Calculated properties

Task: estimate the PBEsol result for Pb₂GaNbO₆ [Amm2].
Answer: atomic volume 12.7 Å^3/atom

Q: What does r2SCAN give for HgSiBi₂ [P3m1]?
A: The D(E) averaged from about 0.2 eV below to about 0.2 eV above E_F is 0.470 states/eV per atom and the Fermi velocity averaged over the Fermi surface is 4.634 10⁵ m/s.